First-principles data

| crystal | case | functional | remark | quadrupole coupling C_Q of ⁷¹Ga [MHz] | field-gradient asymmetry η |
|---|---|---|---|---|---|
| amorphous InGaZnO4 with a low mass density of 4.75 g cm⁻³ | Ga atom (bonded to 4 O; 3.21 Å from the defect) at interstitial H (charge +1; as a hydroxyl; nearest metals Ga at 2.4 Å, In at 2.6 Å, Zn at 2.8 Å, Ga at 3.2 Å and Zn at 3.3 Å) | r²SCAN | such values missed their lab check; a learned potential made the glass | -17.4 | 0.68 |